When an H atom (neighbours In at 1.84 Å (which has 4 O), Zn at 1.85 Å (4 O); nearest O at 2.60 and 2.61 Å) at an O vacancy holding one H (charge 0; as H on metal; the missing O was bonded to 2 In and 1 Zn; nearest metals In at 2.1 Å, Zn at 2.5 Å, In at 2.5 Å, Zn at 2.6 Å and Zn at 3.7 Å) in low-density a-InGaZnO₄ (ρ = 4.75 g/cm³) is calculated with LAK on r²SCAN geometries (remark: a learned potential made the glass; this form is never the stable one in HSE06), the atomic s spin population ρs in the PAW sphere is 0.012 electrons.

When a Ga atom (neighbours O at 1.82, 1.93 and 1.95 Å; nearest metal Ga at 2.87 Å; 1.9 Å from the defect) with the most spin in its sphere at an O vacancy holding one H (charge 0; as H on metal; the missing O was bonded to 1 Ga and 3 Zn; nearest metals Zn at 1.8 Å, Zn at 1.9 Å, Ga at 1.9 Å, Ga at 2.9 Å and Zn at 3.0 Å) in a-Ga-Zn-O (cation ratio Ga:Zn = 1:1) is calculated with LAK on r²SCAN geometries (remark: a learned potential made the glass; it may ionize in a larger cell; this form is never the stable one in HSE06), the atomic s spin population ρs in the PAW sphere is 0.196 electrons, the spin-up minus spin-down p occupancy of the atom's PAW sphere is 0.117 electrons and the local d spin magnetization in the PAW sphere is -0.001 electrons.

We ran HSE06 on r²SCAN geometries on an H atom (neighbours Ga at 1.61 Å (which has 3 O), Ga at 2.03 Å (4 O); nearest O at 2.61 and 2.63 Å) at an O vacancy holding one H (charge 0; as H on metal; the missing O was bonded to 3 Ga; nearest metals Ga at 2.0 Å, Ga at 2.0 Å, Ga at 2.1 Å, Ga at 3.2 Å and Ga at 3.4 Å) in a-Ga-Zn-O (cation ratio Ga:Zn = 5:1) (remark: a learned potential made the glass; it may ionize in a larger cell; this form is never the stable one in HSE06) and found that its atomic s spin population ρs in the PAW sphere is 0.004 electrons.

When a Ga atom (neighbours O at 1.86, 1.87, 1.87 and 1.88 Å; nearest metal Zn at 2.83 Å; 4.24 Å from the defect) at an O vacancy holding one H (charge 0; as H on metal; the missing O was bonded to 2 Ga and 1 Zn; nearest metals Zn at 1.7 Å, Ga at 1.8 Å, Ga at 2.2 Å, Zn at 3.8 Å and Zn at 3.8 Å) in amorphous Ga-Zn oxide (Ga:Zn = 2:1) is calculated with HSE06 on r²SCAN geometries (remark: a learned potential made the glass; the structure isn't a minimum in HSE06; it may ionize in a larger cell; this form is never the stable one in HSE06), the atomic s spin population ρs in the PAW sphere is 0.006 electrons, the spin-up minus spin-down p occupancy of the atom's PAW sphere is 0.004 electrons and the local d spin magnetization in the PAW sphere is 0.001 electrons.

When an H atom (neighbours Ga at 1.51 Å (which has 3 O), In at 2.17 Å (6 O); nearest O at 2.13 and 2.40 Å) at an O vacancy with one H 3.3 Å away (charge 0; as H on metal; the missing O was bonded to 3 Ga; the metals nearest to the vacant site are Ga at 1.4 Å, Ga at 1.8 Å, Ga at 2.2 Å, Ga at 3.2 Å and Ga at 3.6 Å) in a-In-Ga-O (cation ratio In:Ga = 1:5) is calculated with DFT (r2SCAN) (remark: a learned potential made the glass; this form is never the stable one in HSE06), the atomic s spin population ρs in the PAW sphere is 0.002 electrons.

When an O atom (neighbours In at 2.09 Å (which has 5 O), In at 2.13 Å (4 O), In at 2.14 Å (5 O), In at 2.43 Å (7 O); 2.78 Å from the defect) at an O vacancy (charge +1; the missing O was bonded to 2 In and 1 Ga; nearest metals In at 1.8 Å, In at 2.2 Å, Ga at 2.8 Å, In at 3.2 Å and In at 3.5 Å) in amorphous 10:1:1 indium-gallium-zinc oxide is calculated with DFT (r2SCAN) (remark: a learned potential made the glass; it may ionize in a larger cell; this form is never the stable one in HSE06), the atomic s spin population ρs in the PAW sphere is 0.007 electrons and the spin-up minus spin-down p occupancy of the atom's PAW sphere is 0.062 electrons.

When a Ga atom (neighbours O at 1.86, 1.91, 1.91 and 1.92 Å; nearest metal Ga at 2.82 Å; 1.78 Å from the defect) at an O vacancy with one H 2.9 Å away (charge 0; as H on metal; the missing O was bonded to 3 Ga; the metals nearest to the vacant site are Ga at 1.4 Å, Ga at 1.8 Å, Ga at 2.6 Å, Ga at 3.4 Å and Ga at 3.5 Å) in am-Ga₂O₃ is calculated with DFT (r2SCAN) (remark: a learned potential made the glass; this form is never the stable one in HSE06), the atomic s spin population ρs in the PAW sphere is 0.018 electrons, the spin-up minus spin-down p occupancy of the atom's PAW sphere is 0.033 electrons and the local d spin magnetization in the PAW sphere is 0.020 electrons.